First-principles data

[PBEsol] InSrBa2O (P4/mmm, tetragonal): volume = 30.3 Å³/atom